Compound  Space group  Theory  Volume [Å³ per atom]
Zn2AsBr  P3m1  PBE+D3(BJ)  25.4